Simulation summary

Antimony-site iridium in BiSbTe₃ [#10] (chemically ordered alloy, elemental reservoirs (Δμi = 0 for all species)) was studied in rev-vdW-DF2 with HSE06 band edges (remark: an unsure finite-size correction; not checked against measurements), where its formation energy with Fermi level in mid gap equals 0.62 eV and its most stable charge with Fermi level in mid gap equals 0.00 e. Oxygen-site nitrogen in rhombohedral yttrium oxyfluoride (μi = μi(pure element) for every species) was studied in r²SCAN with HSE06 band edges (remark: not checked against measurements), where its formation energy with Fermi level in mid gap equals 5.12 eV and its most stable charge with Fermi level in mid gap equals -1 e. Within r²SCAN+rVV10 with HSE06 band edges, cadmium-site lithium in cubic cadmium telluride (μi = μi(pure element) for every species) (remark: not checked against measurements) is found to have a formation energy with Fermi level in mid gap of -0.50 eV and a most stable charge with Fermi level in mid gap of -1 e. Within rev-vdW-DF2 with HSE06 band edges, zinc-site silver in ordered Mg₀.₁₂₅Zn₀.₈₇₅Se [#216] (ordered alloy, 4b site with 4 Se nearest neighbors at an average distance of 2.47 Å, chemical potentials set to those of the pure elements) (remark: not checked against measurements) is found to have a formation energy with Fermi level in mid gap of 1.78 eV and a most stable charge with Fermi level in mid gap of -1 e. Within r²SCAN+rVV10 with HSE06 band edges, indium-site strontium in zinc-blende indium antimonide (μi = μi(pure element) for every species) (remark: an unsure finite-size correction; not checked against measurements) is found to have a formation energy with Fermi level in mid gap of 0.14 eV and a most stable charge with Fermi level in mid gap of -1 e. Within r²SCAN with HSE06 band edges, As on Ga's site in Ga3AlP4 [P-43m] (an ordered alloy, with the pure elements as reservoirs) (remark: not checked against measurements) is found to have a formation energy with Fermi level in mid gap of 2.82 eV and a most stable charge with Fermi level in mid gap of 1 e. Interstitial gold in hafnon (hafnium silicate) (μi = μi(pure element) for every species) was studied in DFT-HSE06 (remark: a lower state may be missing; not checked against measurements), where its formation energy with Fermi level in mid gap equals 7.27 eV, its most stable charge with Fermi level in mid gap equals 1 e, its formation energy with Fermi level at valence band top (charge +3) equals 0.89 eV, its formation energy with Fermi level at valence band top (charge +2) equals 2.00 eV, its formation energy with Fermi level at valence band top (charge +1) equals 3.65 eV and its formation energy with Fermi level at valence band top (charge -1) equals 12.68 eV. Within rev-vdW-DF2 with HSE06 band edges, interstitial argon in rhombohedral bismuth selenide [#166] (μi = μi(pure element) for every species) (remark: a lower state may be missing; not converged with the cell's size; not checked against measurements) is found to have a formation energy with Fermi level in mid gap of 2.16 eV and a most stable charge with Fermi level in mid gap of 0.00 e. Within r²SCAN+rVV10 with HSE06 band edges, interstitial chlorine in rock-salt lead selenide [#225] (μi = μi(pure element) for every species) (remark: a lower state may be missing; not checked against measurements) is found to have a formation energy with Fermi level in mid gap of 0.64 eV and a most stable charge with Fermi level in mid gap of -1 e. Germanium-site iridium in rutile germanium dioxide (μi = μi(pure element) for every species) was studied in rev-vdW-DF2 with HSE06 band edges (remark: not checked against measurements), where its formation energy with Fermi level in mid gap equals 3.36 eV and its most stable charge with Fermi level in mid gap equals 1 e. Within rev-vdW-DF2 with HSE06 band edges, interstitial Fe in rhombohedral LaAlO3 [R-3c] (with the pure elements as reservoirs) (remark: a lower state may be missing; not checked against measurements) is found to have a formation energy with Fermi level in mid gap of 4.98 eV and a most stable charge with Fermi level in mid gap of 1 e. Within r²SCAN with HSE06 band edges, boron-site bismuth in zinc-blende boron phosphide (μi = μi(pure element) for every species) (remark: not converged with the cell's size; not checked against measurements) is found to have a formation energy with Fermi level in mid gap of 7.80 eV and a most stable charge with Fermi level in mid gap of 1 e. Si on Sn's site in Zn2SnO4 [P4122] (with the pure elements as reservoirs) was studied in DFT-HSE06 (remark: not checked against measurements), where its formation energy with Fermi level in mid gap equals -2.75 eV, its most stable charge with Fermi level in mid gap equals 0.00 e and its formation energy with Fermi level at valence band top (charge 0) equals -2.75 eV. Within rev-vdW-DF2 with HSE06 band edges, cadmium-site titanium in ordered Mg₀.₇₅Cd₀.₂₅Te [#215] (chemically ordered alloy, elemental reservoirs (Δμi = 0 for all species)) (remark: not checked against measurements) is found to have a formation energy with Fermi level in mid gap of 0.66 eV and a most stable charge with Fermi level in mid gap of 1 e. Sn on S's site in Zn4SeS3 [P-43m] (an ordered alloy, with the pure elements as reservoirs) was studied in rev-vdW-DF2 with HSE06 band edges (remark: not checked against measurements), where its formation energy with Fermi level in mid gap equals 4.28 eV and its most stable charge with Fermi level in mid gap equals 0.00 e. Within r²SCAN with HSE06 band edges, tantalum-site erbium in LiNbO3-type lithium tantalate (μi = μi(pure element) for every species) (remark: the guest's 4f shell is frozen; not checked against measurements) is found to have a formation energy with Fermi level in mid gap of 1.62 eV and a most stable charge with Fermi level in mid gap of -2 e. Interstitial argon in galena (lead sulfide) [#225] (μi = μi(pure element) for every species) was studied in rev-vdW-DF2 with HSE06 band edges (remark: a lower state may be missing; not checked against measurements), where its formation energy with Fermi level in mid gap equals 3.31 eV and its most stable charge with Fermi level in mid gap equals 0.00 e. Within rev-vdW-DF2 with HSE06 band edges, yttrium-site gold in YAG (YAG) [#230] (μi = μi(pure element) for every species) (remark: not checked against measurements) is found to have a formation energy with Fermi level in mid gap of 10.92 eV and a most stable charge with Fermi level in mid gap of -1 e. Boron-site cadmium in c-boron nitride (μi = μi(pure element) for every species) was studied in DFT-HSE06 (remark: not converged with the cell's size; not checked against measurements), where its formation energy with Fermi level in mid gap equals 11.22 eV, its most stable charge with Fermi level in mid gap equals -1 e and its formation energy with Fermi level at valence band top (charge -1) equals 14.12 eV. Au on Ga's site in GaAl7N8 [Cm] (an ordered alloy, with the pure elements as reservoirs) was studied in r²SCAN with HSE06 band edges (remark: not checked against measurements), where its formation energy with Fermi level in mid gap equals 6.35 eV and its most stable charge with Fermi level in mid gap equals -1 e. Tungsten-site rhodium in WO₃ (tungsten trioxide) [#14] (μi = μi(pure element) for every species) was studied in DFT-HSE06 (remark: a hybrid suits this metal reservoir poorly; not checked against measurements), where its formation energy with Fermi level in mid gap equals 8.32 eV, its most stable charge with Fermi level in mid gap equals -1 e, its formation energy with Fermi level at valence band top (charge +3) equals 6.43 eV, its formation energy with Fermi level at valence band top (charge +1) equals 7.93 eV, its formation energy with Fermi level at valence band top (charge 0) equals 8.74 eV and its formation energy with Fermi level at valence band top (charge -1) equals 9.91 eV. Within r²SCAN+rVV10 with HSE06 band edges, indium-site rhenium in ordered In₀.₇₅Al₀.₂₅As [#215] (chemically ordered alloy, elemental reservoirs (Δμi = 0 for all species)) (remark: not checked against measurements) is found to have a formation energy with Fermi level in mid gap of 3.26 eV and a most stable charge with Fermi level in mid gap of 1 e. Ce on Hf's site in HfZrO4 [Cmmm] (with the pure elements as reservoirs) was studied in r²SCAN with HSE06 band edges (remark: not checked against measurements), where its formation energy with Fermi level in mid gap equals 0.98 eV and its most stable charge with Fermi level in mid gap equals 0.00 e. Aluminum-site bismuth in ordered Ga₀.₂₅Al₀.₇₅P [#215] (chemically ordered alloy, elemental reservoirs (Δμi = 0 for all species)) was studied in DFT-HSE06 (remark: not checked against measurements), where its formation energy with Fermi level in mid gap equals 3.35 eV, its most stable charge with Fermi level in mid gap equals 1 e, its formation energy with Fermi level at valence band top (charge +2) equals 1.46 eV, its formation energy with Fermi level at valence band top (charge +1) equals 2.20 eV and its formation energy with Fermi level at valence band top (charge 0) equals 3.50 eV.